{"compound": "calcium copper oxide Ca2CuO3", "space_group": "Immm", "system": "(100) face, 4.8-Å-thick slab", "method": "PBEsol", "work function Φ [eV]": 3.50}
{"compound": "tantalum molybdenum oxide Ta2MoO6", "space_group": "P42/mnm", "system": "(001) face, 17.0-Å-thick slab", "method": "SCAN+rVV10", "work function Φ [eV]": 3.62}
{"compound": "SrBiAs", "space_group": "Cmcm", "system": "(001) surface, 8.7 Å film", "method": "HSE06", "remark": "doubtful: the cells may differ in a second way, such as a distortion that only some of them made, so their differences needn't come from the stated change", "work function Φ [eV]": 3.63}
{"compound": "Pt2AgZn2", "system": "(100) film, about 7 Å thick (on the ordered crystal's own axes), with Ni for the outermost Pt", "method": "HSE06", "work function Φ [eV]": 4.14}
{"compound": "barium copper aluminum silicide BaCuAlSi2", "space_group": "I-4m2", "system": "(100) face, 4.3-Å-thick slab", "method": "r2SCAN+rVV10", "work function Φ [eV]": 3.06}
{"compound": "zirconium molybdenum silicide ZrMoSi", "space_group": "Pnma", "system": "(001) face, 16.3-Å-thick slab", "method": "HSE06", "work function Φ [eV]": 4.15}
{"compound": "W-Co-Ni compound WCo2Ni", "system": "(100) thin film, ~9 Å thick ({110} of the parent tetragonal lattice), outermost Co replaced by Fe", "method": "r2SCAN", "remark": "doubtful", "work function Φ [eV]": 4.84}
{"compound": "platinum palladium germanide Pt4Pd5Ge4", "space_group": "I4/m", "system": "(101) face, 3.7-Å-thick slab", "method": "r2SCAN", "work function Φ [eV]": 4.70}
{"compound": "indium aluminum antimonide In2AlSb3", "space_group": "Cmc21", "system": "(100) face, 8.9-Å-thick slab", "method": "LDA", "work function Φ [eV]": 4.76}
{"compound": "Fe-Pt-Pd compound Fe2Pt2Pd5", "space_group": "C2/m", "system": "(100) face, 8.2-Å-thick slab", "method": "HSE06", "work function Φ [eV]": 4.43}
{"compound": "Fe-Zn compound Fe5Zn", "space_group": "Cmmm", "system": "(010) face, 5.9-Å-thick slab", "method": "r2SCAN", "work function Φ [eV]": 4.78}
{"compound": "orthorhombic PtSi", "system": "(110) face, 7.6-Å-thick slab", "method": "WC", "work function Φ [eV]": 4.74, "lab value": "PtSi (Pnma): work function 4.97 eV"}
{"compound": "hafnium niobium nitride HfNbN2", "space_group": "Pbcm", "system": "(010) face, 10.5-Å-thick slab", "method": "HSE06", "work function Φ [eV]": 3.44}
{"compound": "Cd2SeTe", "space_group": "P4/nmm", "system": "(100) surface, 6.2 Å film", "method": "HSE06", "work function Φ [eV]": 4.91}
{"compound": "La3ZnN", "system": "(11-20) film, about 11 Å thick (on the ordered crystal's own axes), with Lu for the outermost La", "method": "HSE06", "work function Φ [eV]": 2.51}
{"compound": "Ru-Pt-Ni compound RuPtNi2", "space_group": "I-4m2", "system": "(100) face, 3.6-Å-thick slab", "method": "HISS", "work function Φ [eV]": 4.79}
{"compound": "Nb-W-Al compound NbWAl6", "space_group": "C2/m", "system": "(010) face, 9.7-Å-thick slab", "method": "PBEsol", "work function Φ [eV]": 4.44}
{"compound": "yttrium bismuth selenide Y6BiSe5", "space_group": "C2/m", "system": "(010) face, 12.3-Å-thick slab", "method": "HSE06", "work function Φ [eV]": 2.68}
{"compound": "Zr-Ti-Al compound Zr2TiAl", "space_group": "Fm-3m", "system": "(110) face, 7.2-Å-thick slab", "method": "r2SCAN+D3(BJ)-ATM", "work function Φ [eV]": 4.00}
{"compound": "Nb-Ir-Cu compound NbIr2Cu", "system": "(100) thin film, ~8 Å thick ({110} of the parent tetragonal lattice), outermost Cu replaced by Pd", "method": "HSE06", "work function Φ [eV]": 4.71}
{"compound": "Ca-Mg-La compound CaMgLa2", "space_group": "P4mm", "system": "(110) face, 5.2-Å-thick slab", "method": "BEEF-vdW", "work function Φ [eV]": 2.93}
{"compound": "palladium platinum arsenide PdPtAs4", "space_group": "P21/c", "system": "(001) face, 9.0-Å-thick slab", "method": "optB88-vdW", "work function Φ [eV]": 5.18}
{"compound": "Sc-Pd-In compound ScPdIn2", "space_group": "Cmcm", "system": "(001) face, 3.6-Å-thick slab", "method": "LDA", "work function Φ [eV]": 3.84}
{"compound": "Sc2SbSe", "space_group": "Pnma", "system": "(001) face, 20.2-Å-thick slab", "method": "HSE06", "work function Φ [eV]": 2.47}